With r2SCAN with semicore states, we obtain for an O atom (bonded to 2 In, 1 Ga and 1 Zn at 1.86 to 2.43 Å) in amorphous InGaZnO₄ generated with a cooling rate of 270 K/ps (no defects, quench #7) (remark: such values missed their lab check; a learned potential made the glass) a ¹⁷O QCC (C_Q) of -3.57 MHz.